Calculated properties

Crystal, Space group, Functional, E_form [eV atom⁻¹]
ReHfSi, P-62m, DFT-PBEsol, -0.83
SnInAg, P3m1, DFT-PBEsol, 0.03